DFT results

wurtzite GaN (space group P63mc), Mn on Ga's site next to interstitial N, charge +1, spin 2, about Cs symmetry, nucleus: Ga with 4 N at 1.93 to 1.96 Å, 3.22 Å from the atom with the most spin, mean of 2 alike by r²SCAN on HSE06 geometries (remark: a state with opposed spins is lower; not HSE06's ground state; the isotropic part lacks core polarization; in a test radical the isotropic part was over 25% off the all-electron value) → Fermi contact term for ⁶⁹Ga 18.5 MHz, Ga-69 dipolar hyperfine constant A_dip (A∥ = A_iso + 2A_dip) 1.22 MHz
interstitial molecular O2 in amorphous gallium zinc oxide (Ga:Zn = 1:1), Fermi level at the conduction band minimum, against O2 gas by HISS (remark: a learned potential made the glass; not checked against measurements, and a related check on crystals missed; without dispersion) → standard deviation of the defect formation energy over void-adjacent sites (q = 0) 0.28 eV, standard deviation of the defect formation energy over void-adjacent sites (q = -1) 0.49 eV, standard deviation of the defect formation energy over void-adjacent sites (q = -2) 0.42 eV
HfSe2 monolayer supported on a polar α-In2Se3-like In2Te3 monolayer, 2×2 on √3×√3 cells, rotated by 30°, the polar layer strained to fit, the polar layer's dipole away from HfSe2, which lies on its sixfold side by rev-vdW-DF2 (remark: not checked against measurements; sensitive to the choice of valence shells) → interlayer binding energy per unit area 15.07 meV/Å^2, distance from the top atomic plane of the lower layer to the bottom atomic plane of the upper layer 3.390 angstrom
transition state for the gas-phase protolysis reaction SiCl3I + HI → SiCl2I2 + HCl, singlet path by ωB97X-D3(BJ) → forming H–Cl bond length 1.42 angstrom, Mayer bond order of the forming H-Cl bond 0.63
SiH3SiHSiH3 on diazabutadiene-precovered (0.7 iPr-dad nm⁻²) Si-terminated CoSi2(111), 1.49 nm² cell, iPr-dad: 1,4-diisopropyl-1,4-diazabutadiene by optB88-vdW//rev-vdW-DF2 (remark: the same calculation in rev-vdW-DF2 missed its lab check on clean surfaces; a pose with a barely broken bond is lower; an adsorbed state may be short-lived; a bond is so stretched that an adsorbate may be little more than its pieces; the clean surface was searched harder than the layer; the clean surface's cell may differ in width) → change in adsorbate binding energy from the clean surface (positive = weakened, negative = strengthened) 0.04 eV
clean Ir(111), band of the antisymmetric Mo-O stretch of O bonded to Ir and Mo (one mode per cell) at the reacting site after the step MoO2Cl2 → MoO2Cl* + Cl*, 1.0 nm² cell by rev-vdW-DF2 (remark: the product may have lower forms) → avg. bond length (stretching bonds) 1.780 angstrom
amorphous HfO2 with 6.7 OH per nm², surface O atom (bonded to Hf, and to Zr of the adsorbate; level with the adsorbate-free surface's top heavy atom) beside the adsorbed product of the step O-H* + ZrCp(NMe2)3 → O-Zr(C5H5)(NMe2)2* + HNMe2, coverage 0.84 per nm² by r²SCAN on r²SCAN+rVV10 geometries (remark: one small patch, and a learned potential made the glass; the product may have lower forms) → ground-state q_Bader(O) -1.22 e, O Bader charge (core-hole state, incl. hole charge) -0.74 e
complex of one oxygen vacancy and 2 hydrogen atoms near the interface of GeO2 on Ge(001), 0.4 Å into the amorphous GeO2 from interface 1 by HSE06 (remark: one site in one model) → net magnetic moment (spin only) in charge state 0 0.00 Bohr magnetons
C-doped GaSb (F-43m, 5.5×10²⁰ cm⁻³, 3.12% of Ga sites substituted), periodic array of neutral dopants, at the undoped r2SCAN+rVV10 lattice, no spin-orbit coupling by LAK on r²SCAN geometries (remark: not checked against measurements) → conduction band energy at the L point with respect to the CBM in the pristine host 0.126 eV, Ec(0.81 ΓX) − E_CBM in the undoped host 0.455 eV
hydroxylated (101) surface of α-cristobalite SiO2, 4.9 OH nm⁻², all single silanols, reaction O-H* + ZrCp(NMe2)3 → O-Zr(C5H5)(NMe2)2* + HNMe2 (first ligand exchange), 1.63 nm² cell by rev-vdW-DF2//r²SCAN+rVV10 (remark: r2SCAN+rVV10 missed its lab check on barriers; a barrierless path may exist; a higher saddle may lie on the way; the saddle covers only a later part of the step; the saddle covers only part of the step) → activation energy of the reverse reaction starting from the adsorbed products 0.24 eV
Na_Nb substitutional defect in amorphous NbN, mean over sites by RPBE on r²SCAN geometries (remark: not checked against measurements; a learned potential made the glass) → E_sub with μ_Na and μ_Nb set to the bulk elements 1.54 eV
orthorhombic ZrSi2 (space group Cmcm, No. 63), diffusion of interstitial He by r2SCAN (remark: not checked against measurements; reaching this path from the most stable site may cost more) → classical energy barrier to three-dimensional migration (no ZPE) 1.89 eV, activation barrier for 3D migration including zero-point vibrational energy 1.87 eV
the reaction Si2H6* + Cl* → SiH3SiH2* + HCl* on Si-terminated PtSi(011) (axes b < a < c) precovered with 6.3 Cl per nm², 1.58 nm² cell by RPBE//rev-vdW-DF2 (remark: the barrier may be too high, as the path starts above the reactants' lowest state; the surface itself rearranges; the layer rearranges into a higher form than its reference, and a lower one may exist; the clean surface's value is doubtful) → ΔETS relative to the clean surface (gas-phase reference for both) 3.02 eV
cubic AlRh (space group Pm-3m, No. 221), vacancy-mediated Fe diffusion, on Al's site, paired with a vacancy of Al by optB86b-vdW on r²SCAN geometries (remark: the same calculation in r2SCAN missed its lab check) → extrinsic diffusion activation energy (fixed vacancy concentration) 2.57 eV
single Cr adatom at a square-microfacet (A-type) step on the Pd(111) surface by PBEsol (remark: the same calculation in r2SCAN+rVV10 missed its lab check on barriers) → terrace migration energy for hopping, upper terrace 0.077 eV, ledge diffusion barrier, hopping at the foot of the step 0.540 eV, activation energy for hopping down over the step edge, starting at the upper edge 0.620 eV, ΔEES for the hopping mechanism, ETS(descent) − ETS(terrace) 0.597 eV, push-out barrier for step descent, from the upper edge 0.156 eV, Schwoebel barrier for exchange at the step edge (descent saddle less terrace saddle) 0.133 eV
GaAlAs2 (P-4m2) with Se on 3.12% of the As sites (6.8×10²⁰ cm⁻³), ordered alloy, periodic array of neutral dopants, at the undoped r2SCAN lattice, no spin-orbit coupling by r2SCAN (remark: not checked against measurements) → doping-induced energy shift of the bottom level of the split CB edge manifold -0.145 eV, unfolding weight of the lowest-energy CBM sublevel 36 %, doping-induced shift of the second-lowest level of the split conduction band edge -0.038 eV, spectral weight of the second-lowest level formed by splitting of the conduction band edge Ec 50 %, 3rd-lowest CBM sublevel shift (doped minus undoped) 0.029 eV, spectral weight of level 3 (third-lowest in energy) of the split conduction band edge 11 %
amorphous In-Ga-Zn oxide (In:Ga:Zn = 3:1:1), In atom (bonded to 7 O; 3.68 Å from the defect) at an O vacancy with one H 4.0 Å away (charge -1; as H on metal; the missing O was bonded to 2 In and 2 Zn; the metals nearest to the vacant site are Ga at 1.6 Å, In at 1.6 Å, Zn at 2.1 Å, Ga at 3.2 Å and Zn at 3.4 Å) by LAK on r²SCAN geometries (remark: such values missed their lab check, which had only other elements; a learned potential made the glass; it may ionize in a larger cell; metals trap two of the electrons, and in HSE06 such forms are almost never as stable as charge +1; the sign means little, as η is near 1) → quadrupole coupling constant C_Q of ¹¹⁵In -182 MHz
β-Si3N4(0001) with 6.0 NH2 and 6.0 NH per nm², then modified (added HCl: 0.7 per nm²), recoil ejection of Si(NH3) from the surface, kick along the outward normal to the group Si(NH3) as a whole, which has 3 Si-N bonds to the surface and whose Si lies 2.70 Å below the highest atom, 1.50 nm² cell at 0 K, one trajectory after a recoil of 33.18 eV, the departing fragment being the kicked atoms with any ligands that hung on them, less any that have broken away by r²SCAN molecular dynamics → magnetization inside the outgoing fragment's atomic spheres at 38.03 fs 0.18 Bohr magnetons, magnetization inside the outgoing fragment's atomic spheres at 45.33 fs 0.30 Bohr magnetons, magnetization inside the outgoing fragment's atomic spheres at 69.95 fs 0.50 Bohr magnetons, magnetization inside the outgoing fragment's atomic spheres at 84.3 fs 0.52 Bohr magnetons, magnetization inside the outgoing fragment's atomic spheres at 97.09 fs 0.53 Bohr magnetons
SiH2CH3* on Co/Si-terminated CoSi(100) precovered with 8.5 Cl*/nm², 1.17 nm² cell by rev-vdW-DF2 (remark: this method missed its lab check on clean surfaces; the surface itself rearranges; the layer rearranges into a higher form than its reference, and a lower one may exist) → formation energy relative to CH4(g), SiH4(g) and H2(g) 0.32 eV, change in adsorbate binding energy from the clean surface (positive = weakened, negative = strengthened) 1.34 eV
bixbyite In2O3, Hf incorporated on the In sublattice next to N incorporated on the O sublattice, in its lowest form at each charge by DD-r²SCAN (remark: the pair may not be bound; its two charges lie on unlike sites or axes; not checked against measurements) → transition level ε(2+/+) measured from the VBM 1.60 eV, dε(+2/+1)/dP, referenced to the VBM -12 meV/GPa, pressure coefficient of the (+2/+1) transition level relative to the conduction band, as depth below the CBM 47 meV/GPa
cubic InAs (space group F-43m, No. 216), under a constant hydrostatic pressure of 8 GPa, in shear on (111) along [11-2], other stresses relaxed, stress and strain counted from the hydrostatic state by r2SCAN (remark: not checked against measurements) → theoretical strength in shear τth (first local maximum of the Cauchy stress) 2.39 GPa, engineering shear strain at peak shear stress 26.2 %
SiF4 adsorbate on the clean (0001) surface of titanium, coverage 0.84 per nm², intact by r²SCAN+rVV10 (remark: the slab's magnetism is unchecked; the slab's magnetism is probably much exaggerated; at best metastable, as a reacted form is lower in r2SCAN+rVV10) → shortest F_ads–Ti_surf bond distance 2.07 angstrom, largest-magnitude change in Si-F bond length on adsorption (signed) 0.229 angstrom
amorphous indium-gallium oxide (1:5 In:Ga), metal with a share of the trapped electrons at interstitial H (charge -1; with two electrons trapped on metals) by HSE06 ΔSCF on r²SCAN geometries (remark: not checked against measurements; a learned potential made the glass; some sites may ionize in a larger cell; some sites aren't minima in HSE06; most sites include a lasting rearrangement of the glass; most sites are probably less stable than at charge +1) → dispersion (1 s.d.) of gallium 2p core-level shifts among the 35 such sites occupied by gallium 0.27 eV
Ga dangling bond with three N back-bonds where Ge replaces the Ga, near the SiO2/GaN interface on the polar faces, 0.6 Å into the GaN from interface 1, the Ga face, (0001), of GaN against SiO2 by HSE06 (remark: one site in one model; the defect moves or rebonds away from this site; this method missed its lab check) → +2/+1 CTL relative to the GaN VBM 1.21 eV
fluorite CaF2, La incorporated on the Ca sublattice next to an interstitial H atom, charge 0, C4v symmetry, local vibrational mode: the 2nd highest of 2, 2-fold degenerate by RPBE at r²SCAN's lattice → vibrational frequency in the harmonic approximation 946 1/cm
amorphous indium-zinc oxide (1:5 In:Zn), O atom (bonded to 4 Zn; 3.86 Å from the defect) at an O vacancy holding two H (charge +2; as one H on metal and a hydroxyl; the missing O was bonded to 4 Zn; nearest metals Zn at 1.7 Å, Zn at 2.0 Å, Zn at 2.2 Å, Zn at 2.6 Å and In at 3.1 Å) by HSE06 on r²SCAN geometries (remark: such values missed their lab check; a learned potential made the glass; includes a lasting rearrangement of the glass; the sign means little, as η is near 1) → ¹⁷O quadrupolar coupling constant C_Q -2.17 MHz
ligand-exchange equilibrium [In(H2O)6]³⁺ + C5H8NO2⁻ ⇄ [In(C5H8NO2)(H2O)4]²⁺ + 2 H2O in aqueous medium, ligand, in any protonation state: L-prolinate by r²SCAN-D4/SMD//B3LYP-D4 with 12 explicit outer waters (remark: the same calculation in ωB97M-V/SMD missed its lab check; the method's mean absolute error on like measurements is 2.9 log units) → log stability constant (log₁₀ K) at 25 °C 9.5
unpassivated (10-10) face of wurtzite ZnO, ordered monolayer of the thiol C7H8S (R-SH → RS* + H*, R = benzyl, H* on a surface anion), 2.98 molecules per nm², 1 per cell by rev-vdW-DF2 (remark: this kind of calculation missed its lab check; such tilts were far too large) → off-normal tilt of the molecular chains 57 °
the reaction SiH2I2* → SiH2I* + I* on Si-terminated NbSi2(10-12) precovered with 6.5 Br per nm², 1.53 nm² cell by rev-vdW-DF2 (remark: this method missed its lab check on clean surfaces' barriers; the surface itself rearranges; the layer rearranges into a higher form than its reference, and a lower one may exist; the barrier may be too low, as DFT didn't follow the whole path; it binds differently on the clean surface) → ΔETS relative to the clean surface (gas-phase reference for both) 2.65 eV
cyclo[C(CH3)CH2CH2CH2CH2] adsorbed on Sc/Si-terminated ScSi(010) (axes c < a < b) by rev-vdW-DF2 (remark: this method missed its lab check) → E_form using CH4 gas and H2 gas as references 3.77 eV
unsupported (100) nanosheet comprising 6 cationic layers of antipolar Pbca-Hf0.5Zr0.5O2, indexed on a 10.0 × 5.2 × 5.1 Å cell, Hf and Zr in alternate planes, with 1 × (O added as a peroxide) on each face per 27 Å² cell by HSE06 on r²SCAN+rVV10 geometries (remark: not checked against measurements; the k-mesh can miss a band edge) → ionisation energy (mean of both faces) 8.09 eV, electron affinity E_vac − EC (avg. of both sides) 2.76 eV, calculated E_gap (counting any surface states) 5.33 eV
an extra Mo atom in amorphous As2Se3, charge +5, Fermi level at mid-gap, mean over cells' lowest sites by PBEsol on r²SCAN geometries (remark: not checked against measurements; a learned potential made the glass; the guest binds to a flaw of the glass in some cells) → solution energy relative to bulk Mo 3.17 eV, dissolution energy with respect to a free Mo atom -3.94 eV